Calculated properties

| crystal | space group | theory | cell volume per atom [Å³/atom] |
|---|---|---|---|
| tetragonal Au4AgBa5 | P4/mmm | r²SCAN | 32.0 |
| tetragonal Au4Ti3 | I4/mmm | r²SCAN | 16.9 |